DFT results

Compound & Space group & Theory & E$_{f}$ [eV per atom] \\
\hline
YZn4Al4P8 & P3m1 & DFT (r2SCAN) & -0.67 \\
MgHfO3 & R3c & DFT (LDA) & -3.49 \\
elpasolite Rb2KBiF6 & - & hybrid DFT (HSE06) & -2.67 \\
CsLuO$_{2}$ & R3 & DFT (r2SCAN) & -2.79 \\
Li$_{2}$NiP & P6$_{3}$/mmc & DFT-PBE & -0.62 \\
BAsH4 & Amm2 & r²SCAN+rVV10 & -0.03 \\
BaPbBr$_{3}$Cl & Pmc2$_{1}$ & DFT (r2SCAN) & -1.90 \\
K$_{4}$Li$_{3}$Be$_{3}$(BF$_{4}$)F$_{12}$ & P3 & r²SCAN+rVV10 & -3.31 \\
RbAcHf2O6 & Pmn21 & DFT-PBEsol & -3.29 \\
Cs2LiRhCl6 & P-3m1 & r²SCAN+rVV10 & -1.82 \\
CsPb(CO3)F & P-6m2 & DFT (r2SCAN) & -1.93 \\
Rb2Pt3S4 & Fmmm & r²SCAN+rVV10 & -0.83 \\
calcium magnesium nitride & P$\bar{3}$m1 & DFT (r2SCAN) & -0.98 \\
rubidium hexatitanate & C2/m & hybrid DFT (HSE06) & -3.05 \\
Cs$_{2}$CdSn$_{4}$ & Imm2 & r²SCAN+rVV10 & -0.23 \\
KCrSnS$_{4}$ & P2/m & DFT (r2SCAN) & -1.00 \\